amorphous phase of In-Ga-Zn-O with 2:1:2 cation stoichiometry, H atom (neighbours Zn at 1.62 Å (which has 3 O), Zn at 1.66 Å (3 O); nearest O at 2.46 and 2.78 Å) at an O vacancy holding two H (charge 0; as two H on metals; the missing O was bonded to 2 In and 1 Zn; nearest metals Zn at 2.0 Å, In at 2.1 Å, Zn at 2.9 Å, In at 3.1 Å and Zn at 3.4 Å) | HSE06 on r2SCAN geometries (remark: such values missed their lab check, which had only other elements; a learned potential made the glass; includes a lasting rearrangement of the glass) | ²H QCC (C_Q) 0.059 MHz | quadrupole asymmetry parameter η 0.78
NH₂ on an a-Ta₂O₅ surface with an OH density of 4.7 nm⁻², coverage 0.79 per nm², reacted: NH4 (with H2 from the surface, unbound) | rev-vdW-DF2//r2SCAN+rVV10 (remark: not checked against measurements; one small patch, and a learned potential made the glass; the surface is metastable, as it has a lower form; other products may be lower) | reactive adsorption energy from the gas (negative if exothermic) -1.20 eV